r²SCAN run on Hf2ZrRh (P4/mmm) finished: atomic volume = 19.8 Å3/atom
Stillinger-Weber (force field) run on Cd7S5Se2 (R3m, No. 160) finished: atomic volume = 25.6 Å3/atom
mBEEF run on ScPtPd2 (P4/mmm) finished: atomic volume = 15.5 Å3/atom
DFT-LDA run on ScSbO4 (P21/c, No. 14) finished: atomic volume = 11.4 Å3/atom
rVV10 run on PtSBr2 (P21/m, No. 11), +2% biaxial strain in the (100) plane finished: atomic volume = 25.8 Å3/atom
PET-MAD-S 1.6 (machine-learned potential) run on VHfTi2Ge2 (P-4m2, No. 115) finished: atomic volume = 16.7 Å3/atom
HSE run on ordered In0.5Ga0.5Bi (I-42d, No. 122) finished: atomic volume = 35.1 Å3/atom
optPBE-vdW run on PdNbTa (P4/nmm, No. 129) finished: atomic volume = 17.3 Å3/atom
r2SCAN-L run on Zn2PdTa3 (P4/mmm, No. 123) finished: atomic volume = 16.0 Å3/atom
r2SCAN+rVV10 run on RhCuLaGe2 (I-4m2, No. 119) finished: atomic volume = 18.4 Å3/atom
DFT-LDA run on PbSi3C3Sn (Pm, No. 6) finished: atomic volume = 15.0 Å3/atom
HISS run on RhIr3 (P4/mmm, No. 123) finished: atomic volume = 13.7 Å3/atom